Simulation summary

cyclo[C(CH<sub>2</sub>CH<sub>3</sub>)CH<sub>2</sub>CH<sub>2</sub>CH<sub>2</sub>CH<sub>2</sub>CH]_ads → cyclo[C(CH<sub>2</sub>CH<sub>3</sub>)CH<sub>2</sub>CH<sub>2</sub>CH<sub>2</sub>CHCH]_ads + H_ads at the ruthenium (0001) surface
functional: rev-vdW-DF2
TS C···H distance (bond cleavage): 1.46 Å
magnitude of the TS imaginary frequency with the slab atoms held fixed: 806 1/cm
net Bader charge of the adsorbate at the transition state: -0.24 e
change in forward activation energy on including zero-point energy: -0.13 eV

SrSi<sub>2</sub> [#212], r2SCAN lattice parameters and atomic positions
functional: PBEsol + Boltzmann transport with a constant mean free path
remark: the same calculation in r2SCAN missed its lab check; it has a gap, or nearly one, in some functional, so may be no metal
apparent carrier conc. n<sub>Hall</sub> at 295 K (from magnitude of avg. R<sub>H</sub>): 0.130 ×10²² cm⁻³
μ<sub>Hall</sub>/ℓ (T = 295 K, MFP ℓ in nm): 5.70 cm² V⁻¹ s⁻¹

substitutional Cl on the O site in amorphous Ga-Zn-O (Ga:Zn = 1:5), E<sub>F</sub> = E<sub>C</sub>, with ½Cl<sub>2</sub> and ½O<sub>2</sub> as reference states
functional: HISS
remark: a learned potential made the glass; not checked against measurements; some of its traps are shallow in r2SCAN, and may ionise in a larger cell
standard deviation of the formation energy over sites, charge state -1: 0.63 eV

reaction 1/2 [RhCl3]2(g) + 3 SiH3Cl(g) → RhSi(s) + 2 SiHCl3(g) + 7/2 H2(g)
functional: optB88-vdW//rev-vdW-DF2
remark: this method missed its lab check, putting depositions too far uphill
ZPE-uncorrected reaction energy (electronic energies only): -5.75 eV
ΔG at 200 °C with each gas at 1 bar: -6.62 eV
ΔG at 300 °C with each gas at 1 bar: -6.77 eV
ΔG at 400 °C with each gas at 1 bar: -6.93 eV

O vacancy in a stack of monoclinic HfO<sub>2</sub>(001) sandwiched between TaC(001) electrodes, 2.1 Å from the outermost atomic plane of the electrode at interface 2, coordinated by 2 Hf and 1 Ta, 7.5×10¹³ cm⁻²
functional: DFT (r2SCAN)
remark: one site in one model; includes another atom's leaving its site; not checked against measurements
formation energy at the Fermi energy of the electrode, using the O<sub>2</sub> molecule as the chemical potential reference: 4.84 eV
ΔE<sub>scav</sub> for O from this site to an interstitial position in the bulk-like part of the electrode (< 0 favourable): 6.06 eV
reaction energy for O scavenging from this site by an existing C vacancy in the electrode (negative = exothermic): 2.02 eV
ΔE for O transfer from this site to the nearest interface (negative = exothermic): -0.04 eV

lone copper adatom on a pseudomorphic Ti monolayer film on Ta(110)
functional: r²SCAN+rVV10
remark: not checked against measurements; the added element's arrangement is assumed
hopping diffusion barrier E<sub>hop</sub> along the lowest-barrier direction: 0.274 eV

amorphous SiO<sub>2</sub> surface bearing 4.1 OH groups per nm², bis(ethylcyclopentadienyl)ruthenium adsorbed on a full inhibitor layer of (diethylamino)trimethylsilane (bound by SiMe3(NEt2) + H* → SiC3H9* + C4H11N; 2.8 per nm²), less one molecule per cell,, A = 1.45 nm², P = 10 Pa
functional: transition-state theory on ωB97M-V//r²SCAN+rVV10
remark: not checked against measurements; one patch of a glass that a learned potential made; the slab has a lower form; with estimated vibrations
log10 of the fractional coverage of physisorbed or chemisorbed intact molecules in equilibrium with the gas at 250 °C, not counting reactions: -6.2

tungsten-doped SnO<sub>2</sub> (space group P42/mnm) with 6.25% of the tin substituted (1.7×10²¹ dopant atoms/cm³), without spin-orbit coupling, periodic arrangement of neutral dopant atoms, undoped bulk r2SCAN cell dimensions
functional: TASK on r²SCAN geometries
remark: not checked against measurements; one dopant per cell can't show mixed charge states; dopant states pin the Fermi level, so the carrier count is an estimate
number of conduction-band electrons per donor: 0.24

clean Mo(110), bis(tert-butylimido)bis(dimethylamido)molybdenum adsorbed on a full inhibitor layer of acetic acid (bound by AcOH → C2H3O* + O* + ½ H2; 3.9 per nm²), A = 1.54 nm², P = 10 Pa
functional: transition-state theory on rev-vdW-DF2//r²SCAN+rVV10
remark: not checked against measurements; with estimated vibrations
log10 of the fractional coverage of physisorbed or chemisorbed intact molecules in equilibrium with the gas at 250 °C, not counting reactions: -8.7

RhAl(001)/KNbO<sub>3</sub>(001)/RhAl(001) capacitor (P4mm film, Rh-terminated electrodes) under short-circuit boundary conditions, 17 cation layers, NbO<sub>2</sub>-terminated, CsCl-type RhAl strained to match the film, abrupt interfaces, single domain
functional: RPBE on r²SCAN+rVV10 geometries
remark: not checked against measurements; the electrode is strained by up to 5.6%; sensitive to the k-mesh; carriers spilled into the film in r2SCAN+rVV10, so barriers and fields reflect a pinned band edge, not the interface
out-of-plane electric field E<sub>z</sub> inside the film (negative if antiparallel to P): -1.1 MV/cm

N(CH<sub>3</sub>)<sub>2</sub> overlayer on CoAl(110) with both Al and Co exposed, slab cell with a surface area of 0.91 nm²
functional: RPBE//rev-vdW-DF2
remark: not checked against measurements
ΔE<sub>f</sub> per adsorbate at θ = 1.1 nm⁻² (ref. CH<sub>4</sub>(g), NH<sub>3</sub>(g), H<sub>2</sub>(g)): 2.47 eV
ΔE<sub>f</sub> per adsorbate at θ = 2.2 nm⁻² (ref. CH<sub>4</sub>(g), NH<sub>3</sub>(g), H<sub>2</sub>(g)): 2.48 eV
ΔE<sub>f</sub> per adsorbate at θ = 3.3 nm⁻² (ref. CH<sub>4</sub>(g), NH<sub>3</sub>(g), H<sub>2</sub>(g)): 2.61 eV
ΔE<sub>f</sub> per adsorbate at θ = 4.4 nm⁻² (ref. CH<sub>4</sub>(g), NH<sub>3</sub>(g), H<sub>2</sub>(g)): 2.67 eV

gaseous W(CO)2(NO), name: dicarbonyl(nitrosyl)tungsten
functional: binary-encounter-Bethe (BEB) theory on Hartree-Fock orbitals with an ωB97M-V threshold
remark: not checked against measurements; Hartree-Fock's electronic state may differ from DFT's
σ<sub>max</sub> (total electron-impact ionization): 13.3 Å²
electron impact energy at maximum σ<sub>ion</sub>: 85 eV